Calculated properties

Na10AsPO8Te2 in P-4m2; PBEsol; mean electron effective mass 0.34 m_e
RuCuAl3 in I4mm, neutral Al-on-Ru antisite, 25-atom cell; LAK; density of states within about 0.4 eV of the Fermi level 0.250 states/eV per atom
hexagonal LaZnSn in P6₃/mmc, point defect Ba_La (site 1 of 2), substitution level 1/12; r²SCAN; substitution energy 0.45 eV
trigonal CaBi₂O₆(112̄0) in P3̄1m, 11.1 Å thick film; PBEsol; ionization energy 7.17 eV
monoclinic Sr₂CaZn₉ in C2/m, neutral point defect V_Zn (site 1 of 3), supercell size: 36 atoms; PBEsol; density of states within about 0.4 eV of the Fermi level 0.480 states/eV per atom
Bi5SbSe3Te6 in Cm, sheet, 1 layer; HSE12 (remark: doubtful); ionization energy 5.93 eV
orthorhombic Ga₅AlSb₆ in Pmm2, point defect In_Al, substitution level 1/4; HSE06; substitution energy 0.21 eV
ZnBi2F12, neutral Bi vacancy in a sheet, 30-atom cell; BEEF-vdW; net spin moment of the cell 1 μB; largest spin moment on one atom 0.543 μB
orthorhombic La₅PAs₄(010) in Immm, 12.2 Å thick film; vdW-DF3-opt1; work function 3.86 eV
TiRuRhZn, (110) surface slab, ~9 Å thick; PBEsol; work function 4.71 eV
hexagonal AlB₂ (aluminum diboride) in P6/mmm, point defect P_B, substitution level 1/48; OFR2 (remark: doubtful); substitution energy 2.67 eV
tetragonal TaRhNiZn in I4̄m2, point defect W_Ta, substitution level 1/8; PBEsol (remark: doubtful: the average over energy may be far from the value at the Fermi level itself, and can even change the other way); density of states within about 0.4 eV of the Fermi level 0.570 states/eV per atom